Calculated properties

When a Zn atom (bonded to 4 O; 3.71 Å from the defect) at an O vacancy holding two H (charge +2; as one H on metal and a hydroxyl; the missing O was bonded to 3 In and 1 Ga; nearest metals In at 2.1 Å, In at 2.2 Å, Ga at 2.3 Å, In at 2.4 Å and Ga at 3.4 Å) in amorphous InGaZnO₄ is calculated with LAK on r2SCAN geometries (remark: such values missed their lab check; a learned potential made the glass), the quadrupole coupling C_Q of ⁶⁷Zn is 16.9 MHz.